Simulation summary

crystal & system & theory & remark & mean length of its Hf-O bonds to the surface before the kick [Å] & hafnium–bromine bond length to the surface before the kick [Å] & mean d_Hf-Br within the group before the kick [Å] & net Bader charge on the group before the kick [e] & QTAIM charge of the kicked Hf atom prior to the kick [e] & mean Bader charge ⟨q_Br⟩ of its bonding partners before the recoil [e] \\
\hline
amorphous HfO2 with 6.7 OH per nm², then modified (OH replaced by Br: 6.7 per nm²) & recoil ejection of HfBr2 from the surface, kick along the outward normal to the group HfBr2 as a whole, which has 2 Hf-O and 1 Hf-Br bonds to the surface and whose Hf lies 2.07 Å below the highest atom, 1.19 nm² cell at 0 K & r²SCAN & a learned potential made the glass & 2.06 & 2.65 & 2.49 & 1.19 & 2.33 & -0.59 \\